Simulation summary

HSE06 run on rhodium platinum telluride (Rh3PtTe8) [C2/m], neutral Rh_Te center (site 1 of 3), simulation box of 36 atoms finished: density of states within about 0.4 eV of the Fermi level = 0.411 states/eV per atom